Within r2SCAN, AlSi₂₈C₃ [I-43m] is found to have a magnetic moment per atom of 0.00 μB per atom. BaSn₂O₃ [C2/c] was studied in HSE06+D3, where its magnetic moment per atom equals 0.00 μB per atom. Within HSE06, IrP₃O₉ [P-1] is found to have a magnetic moment per atom of 0.00 μB per atom. In3TaO7 [P-1] was studied in HSE06, where its magnetic moment per atom equals 0.00 μB per atom. Within r2SCAN, olivine LiScGeO₄ is found to have a magnetic moment per atom of 0.00 μB per atom. wurtzite-derived Mg₂SbN₃ was studied in r2SCAN+rVV10, where its magnetic moment per atom equals 0.00 μB per atom. Within HSE06+D3, Sr(OH)₂ [Pnma] is found to have a magnetic moment per atom of 0.00 μB per atom. ScPd₆Bi [P4/mmm] was studied in r2SCAN, where its magnetic moment per atom equals 0.00 μB per atom.